amorphous InGaZnO4 generated with a cooling rate of 270 K/ps, Ga atom (neighbours O at 1.85, 1.90, 1.97 and 2.02 Å; H at 1.72 Å; nearest metal Ga at 2.88 Å; 1.72 Å from the defect) at interstitial H (charge -1; as H on metal; nearest metals Ga at 1.7 Å, In at 2.0 Å, In at 2.7 Å, Ga at 3.1 Å and Ga at 3.1 Å) | DFT (r2SCAN) (remark: such values missed their lab check; a learned potential made the glass; usually not the lowest form at this charge) | ⁷¹Ga quadrupolar coupling constant C_Q 6.3 MHz | η (EFG) 0.57